Q: What does DFT-r2SCAN give for Co on Ru's site at the I2 stacking fault on (0001) in Ru (space group P63/mmc) (remark: not checked against measurements)?
A: The E<sub>seg</sub> at the site nearest the fault plane, negative for binding is -0.120 eV.

Task: estimate the HSE06 on r2SCAN geometries result for interstitial hydrogen at an extrinsic stacking fault (ESF) on the (111) plane of SiC (space group F-43m) (defect charge of +1) (remark: not checked against measurements).
Answer: ΔE<sub>seg</sub> (most stable site in or adjacent to the polar fault vs. the side where the guest is lower in energy, < 0 if bound) 0.040 eV